Compound	Case	Functional	Remark	Intensity-weighted band center in the harmonic approximation [cm^-1]	Harmonic band position after H → D exchange [cm^-1]
Q³ α-cristobalite SiO2(101) surface (4.9 SiOH nm⁻²)	band of the O-H stretch of weakly hydrogen-bonded OH bonded to Si (the lower in wavenumber of 2 such; 3 modes per cell) at the reacting site before the step O-SiMe3* + BCl3 → O-BCl2* + SiMe3Cl (earlier: SiMe3(NMe2) binds at O-H and loses NMe2 as HNMe2), 1.6 nm² cell	r2SCAN+rVV10	such values missed their lab check in r2SCAN+rVV10	3692	2689